compound & system & theory & remark & result \\
\hline
oxygen vacancy in amorphous indium–gallium–zinc oxide (In:Ga:Zn atomic ratio 2:3:1) & simulation cell of 174 atoms, sample ID 5, Fermi level at the conduction band bottom, energies vs. ½O2 & hybrid DFT (HSE06) & a learned potential made the glass; not checked against measurements & defect formation energy at the lowest-energy site, q = +2 2.09 eV; defect formation energy at the lowest-energy site, q = 0 2.71 eV \\
a-InGaZnO4 (low density, 5.24 g/cc) & O atom (bonded to 1 In, 1 Ga and 1 Zn; to 2 In, 1 Ga and 1 Zn without the defect; 2.94 Å from the defect) at an O vacancy (charge +2; the missing O was bonded to 2 In and 2 Zn; nearest metals In at 2.0 Å, Zn at 2.2 Å, Zn at 2.3 Å, Ga at 3.4 Å and Ga at 3.8 Å) & LAK on r2SCAN geometries & such values missed their lab check; a learned potential made the glass; includes a lasting rearrangement of the glass; the sign means little, as η is near 1 & oxygen-17 quadrupolar coupling C_Q -2.21 MHz \\
pristine (100) surface of TiN & RuO4 adsorbed on a full inhibitor layer of trimethoxy(propyl)silane (bound by Si(nPr)(OMe)3 → SiC5H13O2* + CH3O*; 1.7 per nm²), simulation cell cross-section 1.78 nm² & transition-state theory on r2SCAN+rVV10 & not checked against measurements; with estimated vibrations & Arrhenius activation energy of molecular desorption at 250 °C 3.88 eV; log10 of the frequency factor for molecular desorption in s⁻¹ at 250 °C 17.8; common logarithm of k_des in s⁻¹ for the molecularly adsorbed species leaving intact at 150 °C -28.5; common logarithm of k_des in s⁻¹ for the molecularly adsorbed species leaving intact at 250 °C -19.6; common logarithm of k_des in s⁻¹ for the molecularly adsorbed species leaving intact at 350 °C -13.6 \\
Cu(hfac)(vtms) adsorbed on Al-terminated θ-CuAl2(001) & hfac: hexafluoroacetylacetonate, vtms: vinyltrimethylsilane, SiC5H12 & rev-vdW-DF2 & - & minimum bond length from adsorbed-species copper to surface aluminum 2.44 Å; minimum bond length from adsorbed-species oxygen to surface aluminum 1.82 Å; minimum bond length from adsorbed-species carbon to surface aluminum 2.19 Å; longest Cu-C bond length in the adsorbate 2.09 Å; r_max(C–C), adsorbate-internal bonds 1.52 Å; longest C-Si bond length in the adsorbate 1.89 Å \\